First-principles data

Formula & Case & Theory & Remark & Result \\
\hline
a-InGaZnO$_{4}$ (cooling rate 3 K/ps) & Zn atom (bonded to 3 O and 1 H; to 4 O without the defect; 1.93 Å from the defect) at an O vacancy holding one H (charge +1; as H on metal; the missing O was bonded to 1 Ga and 3 Zn; nearest metals Ga at 1.8 Å, Zn at 1.9 Å, Zn at 2.9 Å, Zn at 3.1 Å and Ga at 3.3 Å) & LAK on r2SCAN geometries & such values missed their lab check; a learned potential made the glass; includes a lasting rearrangement of the glass & C_Q (e²qQ/h) of ⁶⁷Zn 30.7 MHz \\
amorphous indium-zinc oxide (1:3 In:Zn) & Zn atom (bonded to 4 O at 1.96 to 2.17 Å), quenched sample no. 1, free of defects & r²SCAN & such values missed their lab check; a learned potential made the glass & C_Q (e²qQ/h) of ⁶⁷Zn 45.0 MHz; η (EFG) 0.33 \\
a-InGaZnO (In:Ga:Zn = 2:1:1) & Zn atom (bonded to 6 O; to 4 O without the defect; 3.79 Å from the defect) at an O vacancy (charge +2; the missing O was bonded to 3 In and 1 Zn; nearest metals In at 2.4 Å, Zn at 2.5 Å, In at 2.6 Å, In at 2.6 Å and In at 3.4 Å) & LAK on r2SCAN geometries & such values missed their lab check; a learned potential made the glass & C_Q (e²qQ/h) of ⁶⁷Zn 17.6 MHz \\
amorphous In-Ga-Zn oxide (In:Ga:Zn = 1:1:2) & Zn atom (bonded to 4 O at 1.91 to 2.31 Å), defect-free, quenched sample 5 & r²SCAN & such values missed their lab check; a learned potential made the glass & C_Q (e²qQ/h) of ⁶⁷Zn 36.3 MHz; η (EFG) 0.46 \\
amorphous In-Ga-Zn oxide (In:Ga:Zn = 1:1:4) & Zn atom (bonded to 4 O at 1.90 to 2.05 Å), defect-free, quenched sample 4 & r²SCAN & such values missed their lab check; a learned potential made the glass & C_Q (e²qQ/h) of ⁶⁷Zn 18.5 MHz; η (EFG) 0.68 \\
amorphous In-Zn oxide (In:Zn = 1:1) & Zn atom (bonded to 4 O; 3.46 Å from the defect) at an O vacancy holding one H (charge +1; as H on metal; the missing O was bonded to 3 In and 1 Zn; nearest metals Zn at 2.0 Å, In at 2.2 Å, In at 2.2 Å, In at 2.7 Å and Zn at 3.3 Å) & r²SCAN & such values missed their lab check; a learned potential made the glass & C_Q (e²qQ/h) of ⁶⁷Zn 10.8 MHz; η (EFG) 0.69 \\
a-InGaZnO (In:Ga:Zn = 1:2:1) & Zn atom (bonded to 4 O; to 5 O without the defect; 2.24 Å from the defect) at an O vacancy (charge +2; the missing O was bonded to 2 Ga and 1 Zn; nearest metals Zn at 2.2 Å, Ga at 2.3 Å, Ga at 2.3 Å, Ga at 3.0 Å and Ga at 3.2 Å) & HSE06 on r2SCAN geometries & such values missed their lab check; a learned potential made the glass & C_Q (e²qQ/h) of ⁶⁷Zn 28.6 MHz \\
amorphous In-Ga-Zn oxide (In:Ga:Zn = 1:3:6) & Zn atom (bonded to 4 O at 1.94 to 2.03 Å), defect-free, quenched sample 3 & r²SCAN & such values missed their lab check; a learned potential made the glass & C_Q (e²qQ/h) of ⁶⁷Zn 14.3 MHz; η (EFG) 0.75 \\
amorphous In-Ga-Zn oxide (In:Ga:Zn = 3:1:2) & Zn atom (bonded to 4 O; 3.52 Å from the defect) at an O vacancy holding two H (charge +2; as one H on metal and a hydroxyl; the missing O was bonded to 1 In, 1 Ga and 2 Zn; nearest metals Zn at 1.7 Å, Ga at 2.0 Å, Zn at 2.1 Å, In at 3.0 Å and Ga at 3.4 Å) & r²SCAN & such values missed their lab check; a learned potential made the glass; includes a lasting rearrangement of the glass & C_Q (e²qQ/h) of ⁶⁷Zn 20.4 MHz; η (EFG) 0.63 \\
amorphous In-Ga-Zn oxide (In:Ga:Zn = 2:1:2) & Zn atom (bonded to 5 O; 2.46 Å from the defect) at interstitial H (charge +1; as a hydroxyl; nearest metals Ga at 2.3 Å, Zn at 2.5 Å, In at 2.5 Å, Ga at 2.6 Å and Zn at 2.9 Å) & r²SCAN & such values missed their lab check; a learned potential made the glass & C_Q (e²qQ/h) of ⁶⁷Zn 18.9 MHz; η (EFG) 0.43 \\
a-InGaZnO (In:Ga:Zn = 5:1:3) & Zn atom (bonded to 5 O; 3.35 Å from the defect) at interstitial H (charge -1; as H on metal; nearest metals In at 1.8 Å, In at 2.1 Å, Zn at 2.3 Å, In at 3.2 Å and In at 3.3 Å) & r²SCAN & such values missed their lab check; a learned potential made the glass; usually not the lowest form at this charge; includes a lasting rearrangement of the glass & C_Q (e²qQ/h) of ⁶⁷Zn 9.8 MHz; η (EFG) 0.73 \\
amorphous gallium-zinc oxide (1:2 Ga:Zn) & Zn atom (bonded to 4 O; 2.69 Å from the defect) at interstitial H (charge +1; as a hydroxyl; nearest metals Zn at 2.5 Å, Zn at 2.7 Å, Zn at 2.8 Å, Ga at 2.8 Å and Ga at 3.1 Å) & r²SCAN & such values missed their lab check; a learned potential made the glass; includes a lasting rearrangement of the glass & C_Q (e²qQ/h) of ⁶⁷Zn 14.7 MHz; η (EFG) 0.41 \\